DFT results

Q: What does DFT-r2SCAN give for ordered Hf3In0.5Al0.5 [No. 123]?
A: The L* (CIELAB colour) is 82, the a* is 0.00, the colour coordinate b* is 5 and the C* is 5.